Calculated properties

At the r2SCAN+rVV10 with HSE06 band edges level, the Cu(100)/CaGeN2(001) contact, fit 2 (remark: this method failed a lab check: a barrier's change between two metals on one substrate) shows an n-type barrier height of 2.68 eV and a p-type barrier height of 1.33 eV. According to r2SCAN with HSE06 band edges, NbC on BP(001) (remark: this method failed a lab check: a barrier's change between two contacts on one III–V crystal; this method failed a lab check: a barrier's change between two nitrides or other such compounds on Si or Ge) has an n-type barrier height of 1.44 eV and a p-type barrier height of 0.507 eV. According to r2SCAN+rVV10 with HSE06 band edges, W(110)/LaScO3(001) has an n-type barrier height of 1.77 eV. At the r2SCAN+rVV10 with HSE06 band edges level, Ni(111)/LaScO3(001) shows an n-type barrier height of 2.50 eV. At the r2SCAN+rVV10 with HSE06 band edges level, the Pd2B(110)/In2Se3(10-10) contact (remark: this method failed a lab check: a barrier's change between two metals on one substrate) shows an n-type barrier height of 0.753 eV and a p-type barrier height of 1.11 eV. According to r2SCAN+rVV10 with HSE06 band edges, the VNi3(001)/BaWO4(001) contact (remark: this method failed a lab check: a barrier's change between two metals on one substrate) has an n-type barrier height of 1.25 eV and a p-type barrier height of 4.96 eV. According to r2SCAN+rVV10 with HSE06 band edges, the Al(100)/Ba2CaWO6(110) contact (remark: this method failed a lab check: a barrier's change between two metals on one substrate) has an n-type barrier height of 0.602 eV and a p-type barrier height of 3.64 eV. According to r2SCAN+rVV10 with HSE06 band edges, I-4 Ni3P(110) on C2/m AlNbO4(110) (remark: this method failed a lab check: a barrier's change between two metals on one substrate) has an n-type barrier height of 1.61 eV and a p-type barrier height of 3.50 eV. According to r2SCAN+rVV10 with HSE06 band edges, P63/mmc Pm(0001) on I4/mmm Ca4P2O(001) (remark: this method failed a lab check: a barrier's change between two metals on one substrate; 4f levels left out) has an n-type barrier height of 0.302 eV and a p-type barrier height of 1.73 eV. According to r2SCAN+rVV10 with HSE06 band edges, the Co2MnSi(110)/KH(110) contact (remark: this method failed a lab check: a barrier's change between two metals on one substrate) has an n-type barrier height of 0.440 eV and a p-type barrier height of 4.07 eV. According to r2SCAN+rVV10 with HSE06 band edges, the ScSi(010)/PbTi3O7(100) contact (remark: this method failed a lab check: a barrier's change between two metals on one substrate) has an n-type barrier height of 0.420 eV and a p-type barrier height of 2.87 eV. At the r2SCAN+rVV10 with HSE06 band edges level, Im-3m Nb(110) on R3c LiNbO3(11-20) (remark: this method failed a lab check: a barrier's change between two metals on one substrate) shows an n-type barrier height of 0.911 eV and a p-type barrier height of 4.12 eV.